Bi3PtGe2O11 (space group Pnnn), neutral O vacancy / r2SCAN / change in total supercell magnetisation on introducing a vacancy 0.00 Bohr magnetons